Computed values

| formula | case | theory | remark | result |
|---|---|---|---|---|
| reaction Ir(EtCp)(chd)* + O* → Ir(EtCp)* + cyclo[CH(O)CHCH2CH2CHCH]* on Ir(211) | chd: 1,3-cyclohexadiene | harmonic transition-state theory on optB88-vdW//rev-vdW-DF2 | the same calculation in rev-vdW-DF2 missed its lab check on barriers; the path may rise further; the barrier may be too low, as DFT didn't follow the whole path; a much lower path may exist; only an estimate, as no saddle converged | log10 of the forward rate constant in s⁻¹ at 200 °C, per site at unit coverages -14.4; log10 of the forward rate constant in s⁻¹ at 300 °C, per site at unit coverages -9.3; log10 of the forward rate constant in s⁻¹ at 400 °C, per site at unit coverages -5.8; log10 of the backward rate constant in site⁻¹ s⁻¹ at 300 °C and unit coverages -8.4 |
| reaction AlCpI* → Al(Cp)* + I* on Al/Co-terminated CoAl(110) | - | harmonic transition-state theory on r2SCAN+rVV10//rev-vdW-DF2 | the same calculation in rev-vdW-DF2 missed its lab check on barriers; close to its periodic image, so may depend on the cell's size; an earlier saddle may be higher; the slab's lower magnetic state isn't used | log10 of the forward rate constant in s⁻¹ at 200 °C 7.7; log10 of the forward rate constant in s⁻¹ at 300 °C 8.4; log10 of the forward rate constant in s⁻¹ at 400 °C 9.0; log10 of the backward rate constant in site⁻¹ s⁻¹ at 300 °C and unit coverages 4.9 |
| reaction Rh(MeCp)(chd)* + O* → Rh(cyclo[C(CH2)CHCHCHCH])(chd)* + OH* on Rh(211) | chd: 1,3-cyclohexadiene | harmonic transition-state theory on optB88-vdW//rev-vdW-DF2 | the same calculation in rev-vdW-DF2 missed its lab check on barriers | log10 of the forward rate constant in s⁻¹ at 200 °C, per site at unit coverages 3.3; log10 of the forward rate constant in s⁻¹ at 300 °C, per site at unit coverages 4.9; log10 of the forward rate constant in s⁻¹ at 400 °C, per site at unit coverages 6.0 |
| Al(CH3)2(a) + RuF5(a) → Al(CH3)2F(a) + RuF4(a) on a Ru(0001) surface | - | harmonic transition-state theory on rev-vdW-DF2 | this method missed its lab check on barriers; only an estimate, as no saddle converged; a reactant or product has no intact minimum | log10 of the forward rate constant in s⁻¹ at 200 °C, per site at unit coverages 13.0; log10 of the forward rate constant in s⁻¹ at 300 °C, per site at unit coverages 13.1; log10 of the forward rate constant in s⁻¹ at 400 °C, per site at unit coverages 13.1 |
| elementary step CH3* + O* → CH2* + OH* on Cu(111) | - | harmonic transition-state theory on optB88-vdW//rev-vdW-DF2 | the same calculation in rev-vdW-DF2 missed its lab check on barriers | log10 of the forward rate constant in s⁻¹ at 200 °C, per site at unit coverages 1.6; log10 of the forward rate constant in s⁻¹ at 300 °C, per site at unit coverages 3.6; log10 of the forward rate constant in s⁻¹ at 400 °C, per site at unit coverages 5.0; log10 of the backward rate constant in site⁻¹ s⁻¹ at 300 °C and unit coverages 5.1 |
| acac(ads) + N2H4(ads) → Hacac(ads) + NH2NH(ads) on Mo(321) | Hacac: acetylacetone (enol), acac: acetylacetonate | harmonic transition-state theory on r2SCAN+rVV10//rev-vdW-DF2 | the same calculation in rev-vdW-DF2 missed its lab check on barriers | log10 of the forward rate constant in s⁻¹ at 200 °C, per site at unit coverages -0.3; log10 of the forward rate constant in s⁻¹ at 300 °C, per site at unit coverages 2.0; log10 of the forward rate constant in s⁻¹ at 400 °C, per site at unit coverages 3.6; log10 of the backward rate constant in site⁻¹ s⁻¹ at 300 °C and unit coverages 3.1 |
| Al(C2H5)F_ads → Al(C2H5)_ads + F_ads on aluminum-terminated RuAl(100) | - | harmonic transition-state theory on rev-vdW-DF2 | this method missed its lab check on barriers | log10 of the forward rate constant in s⁻¹ at 200 °C 4.5; log10 of the forward rate constant in s⁻¹ at 300 °C 6.0; log10 of the forward rate constant in s⁻¹ at 400 °C 7.0; log10 of the backward rate constant in site⁻¹ s⁻¹ at 300 °C and unit coverages 10.5 |
| SiClF* dissociation into SiCl* and F* on the Si-terminated C49-TiSi2(021) surface (a < c < b) | - | harmonic transition-state theory on RPBE//rev-vdW-DF2 | - | log10 of the forward rate constant in s⁻¹ at 200 °C 3.6; log10 of the forward rate constant in s⁻¹ at 300 °C 5.2; log10 of the forward rate constant in s⁻¹ at 400 °C 6.3; log10 of the backward rate constant in site⁻¹ s⁻¹ at 300 °C and unit coverages 4.3 |
| formation of MoNF3* and HF* from Mo(HF)NF3* on the Mo/N-terminated (001) facet of β-phase Mo2N | - | harmonic transition-state theory on optB88-vdW//rev-vdW-DF2 | the same calculation in rev-vdW-DF2 missed its lab check on barriers | log10 of the forward rate constant in s⁻¹ at 200 °C 10.5; log10 of the forward rate constant in s⁻¹ at 300 °C 11.0; log10 of the forward rate constant in s⁻¹ at 400 °C 11.3 |
| the reaction SiCl3I* → SiCl2I* + Cl* on Si-terminated IrSi(011) (axes b < a < c) | - | harmonic transition-state theory on RPBE//rev-vdW-DF2 | further bonds break past the saddle; the reactant is unbound in this method, so this means little | log10 of the forward rate constant in s⁻¹ at 200 °C 2.6; log10 of the forward rate constant in s⁻¹ at 300 °C 4.3; log10 of the forward rate constant in s⁻¹ at 400 °C 5.5 |
| splitting of SiFCH3* into CH3* + SiF* on the mixed cobalt/silicon-terminated CoSi(100) surface | - | harmonic transition-state theory on optB88-vdW//rev-vdW-DF2 | the same calculation in rev-vdW-DF2 missed its lab check on barriers | log10 of the forward rate constant in s⁻¹ at 200 °C 1.2; log10 of the forward rate constant in s⁻¹ at 300 °C 3.0; log10 of the forward rate constant in s⁻¹ at 400 °C 4.3; log10 of the backward rate constant in site⁻¹ s⁻¹ at 300 °C and unit coverages 8.6 |
| cyclo[CH2CH2CH2CHCH]* -> cyclo[CH2CH2CHCHCH]* + H* on Al-terminated Al3Ti(110) | - | harmonic transition-state theory on rev-vdW-DF2 | this method missed its lab check on barriers | log10 of the forward rate constant in s⁻¹ at 200 °C 2.4; log10 of the forward rate constant in s⁻¹ at 300 °C 4.1; log10 of the forward rate constant in s⁻¹ at 400 °C 5.3; common logarithm of the reaction probability per molecule striking the surface from the gas at 300 °C -7.7 |
| dissociation of adsorbed cyclo[C(CH2CH3)(SiH2)CHCHCHCH] into adsorbed EtCp and SiH2 on the Ni-terminated δ-Ni2Si(100) surface (lattice parameters b < a < c) | - | harmonic transition-state theory on rev-vdW-DF2 | this method missed its lab check on barriers | log10 of the forward rate constant in s⁻¹ at 200 °C 3.8; log10 of the forward rate constant in s⁻¹ at 300 °C 5.6; log10 of the forward rate constant in s⁻¹ at 400 °C 6.9; log10 of the backward rate constant in site⁻¹ s⁻¹ at 300 °C and unit coverages 3.7 |
| MoO2I2_ads → MoOI2_ads + O_ads on silicon-terminated Mo5Si3(110) | - | harmonic transition-state theory on optB88-vdW//rev-vdW-DF2 | the same calculation in rev-vdW-DF2 missed its lab check on barriers; it probably has a faster way to split | log10 of the forward rate constant in s⁻¹ at 200 °C 8.3; log10 of the forward rate constant in s⁻¹ at 300 °C 9.0; log10 of the forward rate constant in s⁻¹ at 400 °C 9.5; log10 of the backward rate constant in site⁻¹ s⁻¹ at 300 °C and unit coverages 0.8; common logarithm of the reaction probability per molecule striking the surface from the gas at 300 °C 0.0 |
| Ta(CH3O)3(NH)* → Ta(CH3O)2(NH)* + CH3O* on the N-terminated ε-TaN(10-11) surface | - | harmonic transition-state theory on rev-vdW-DF2 | this method missed its lab check on barriers | log10 of the forward rate constant in s⁻¹ at 200 °C 7.9; log10 of the forward rate constant in s⁻¹ at 300 °C 9.0; log10 of the forward rate constant in s⁻¹ at 400 °C 9.7; log10 of the backward rate constant in site⁻¹ s⁻¹ at 300 °C and unit coverages 0.5 |
| reaction Ti(N(CH3)2)2(C2H5)Cl* → Ti(N(CH3)2)2Cl* + C2H5* on Al-terminated γ-TiAl(110) | - | harmonic transition-state theory on RPBE//rev-vdW-DF2 | may include the slab's own magnetism | log10 of the forward rate constant in s⁻¹ at 200 °C 9.9; log10 of the forward rate constant in s⁻¹ at 300 °C 10.6; log10 of the forward rate constant in s⁻¹ at 400 °C 11.1; log10 of the backward rate constant in site⁻¹ s⁻¹ at 300 °C and unit coverages 2.7 |
| decomposition of surface-bound SiF3CH3 to SiF2CH3* and F* on Ru/Si-terminated CsCl-type RuSi (110) | - | harmonic transition-state theory on RPBE//rev-vdW-DF2 | the reactant is unbound in this method, so this means little | log10 of the forward rate constant in s⁻¹ at 200 °C -4.3; log10 of the forward rate constant in s⁻¹ at 300 °C -1.5; log10 of the forward rate constant in s⁻¹ at 400 °C 0.5 |
| bond cleavage in adsorbed CHNH yielding CNH* + H* on the Mo/Si termination of tetragonal MoSi2(110) | - | harmonic transition-state theory on rev-vdW-DF2 | this method missed its lab check on barriers; a much lower path may exist | log10 of the forward rate constant in s⁻¹ at 200 °C 0.0; log10 of the forward rate constant in s⁻¹ at 300 °C 2.8; log10 of the forward rate constant in s⁻¹ at 400 °C 4.7; log10 of the backward rate constant in site⁻¹ s⁻¹ at 300 °C and unit coverages 8.7 |
| reaction NiCp2* → Ni(cyclo[CCHCHCHCH])(Cp)* + H* on Ni/Si-terminated NiSi(111) precovered with 1.3 (Cp) per nm² | in-plane cell area 1.54 nm² | harmonic transition-state theory on RPBE//rev-vdW-DF2 | may be too fast, as any rise to the separated fragments isn't counted | log10 of the forward rate constant in s⁻¹ at 200 °C 5.4; log10 of the forward rate constant in s⁻¹ at 300 °C 6.9; log10 of the forward rate constant in s⁻¹ at 400 °C 8.0 |
| reaction NH2* → NH* + H* on Si-terminated ZrSi2(021) (axes c < a < b) | - | harmonic transition-state theory on r2SCAN+rVV10//rev-vdW-DF2 | the same calculation in rev-vdW-DF2 missed its lab check on barriers | log10 of the forward rate constant in s⁻¹ at 200 °C -0.5; log10 of the forward rate constant in s⁻¹ at 300 °C 1.9; log10 of the forward rate constant in s⁻¹ at 400 °C 3.5; log10 of the backward rate constant in site⁻¹ s⁻¹ at 300 °C and unit coverages 0.6 |
| elementary step CH3C* + O* → CH2C* + OH* on Pt(111) | - | harmonic transition-state theory on optB88-vdW//rev-vdW-DF2 | the same calculation in rev-vdW-DF2 missed its lab check on barriers | log10 of the forward rate constant in s⁻¹ at 200 °C, per site at unit coverages -2.1; log10 of the forward rate constant in s⁻¹ at 300 °C, per site at unit coverages 0.6; log10 of the forward rate constant in s⁻¹ at 400 °C, per site at unit coverages 2.4; log10 of the backward rate constant in site⁻¹ s⁻¹ at 300 °C and unit coverages 4.5 |
| reaction Al(iPr-amd)Cl2* → AlCl2* + iPr-amd* on Al-terminated θ-CuAl2(001) | iPr-amd: N,N'-diisopropylacetamidinate | harmonic transition-state theory on r2SCAN+rVV10//rev-vdW-DF2 | the same calculation in rev-vdW-DF2 missed its lab check on barriers | log10 of the forward rate constant in s⁻¹ at 200 °C 0.2; log10 of the forward rate constant in s⁻¹ at 300 °C 2.7; log10 of the forward rate constant in s⁻¹ at 400 °C 4.4; log10 of the backward rate constant in site⁻¹ s⁻¹ at 300 °C and unit coverages 1.7; common logarithm of the reaction probability per molecule striking the surface from the gas at 300 °C -6.4 |
| the reaction cyclo[CH(SiH)CHCHCHCH]* → (Cp)* + SiH* on Si-terminated PtSi(011) (axes b < a < c) | - | harmonic transition-state theory on optB88-vdW//rev-vdW-DF2 | the same calculation in rev-vdW-DF2 missed its lab check on barriers | log10 of the forward rate constant in s⁻¹ at 200 °C 5.8; log10 of the forward rate constant in s⁻¹ at 300 °C 7.3; log10 of the forward rate constant in s⁻¹ at 400 °C 8.3; log10 of the backward rate constant in site⁻¹ s⁻¹ at 300 °C and unit coverages 10.5 |
| surface reaction H2_ads → 2 H_ads at the Al/Ni-terminated (110) surface of NiAl | - | harmonic transition-state theory on r2SCAN+rVV10//rev-vdW-DF2 | the same calculation in rev-vdW-DF2 missed its lab check on barriers; DFT didn't follow the whole path | log10 of the forward rate constant in s⁻¹ at 200 °C 10.9; log10 of the forward rate constant in s⁻¹ at 300 °C 10.8; log10 of the forward rate constant in s⁻¹ at 400 °C 10.7; log10 of the backward rate constant in site⁻¹ s⁻¹ at 300 °C and unit coverages 6.1; common logarithm of the reaction probability per molecule striking the surface from the gas at 300 °C -1.0 |